DFT results

Within PBE0, a nearest-neighbor Al_Zr–Al_Zr pair in monoclinic zirconium oxide is found to have an Eb ((Al_Zr-Al_Zr)^{×} from Al_Zr^{×} + Al_Zr^{×}, energy cost of separating the pair) of 1.88 eV and an Eb ((Al_Zr-Al_Zr)′′ from Al_Zr′ + Al_Zr′, energy cost of separating the pair) of 0.07 eV.
Within r2SCAN+rVV10, the random-alloy phase of HgZnSe (62.9% Hg) [F-43m, No. 216] is found to have a heat of formation of -0.44 eV atom⁻¹.
Within r2SCAN with HSE06 band edges, V_Sr in tetragonal Sr3BN3 [P4/mmm, No. 123] (2h site at (0.5, 0.5, 0.29)) is found to have an E(0/-) - E_VBM of 0.03 eV, an E_CBM - E(0/-) of 1.30 eV, an E(-/2-) - E_VBM of 0.12 eV and an E_CBM - E(-/2-) of 1.21 eV.
Within r²SCAN, the (100) surface of CaAlSiN3 [P21] (ending in AlN over Ca, from the bulk band edges) is found to have an IP of 3.86 eV.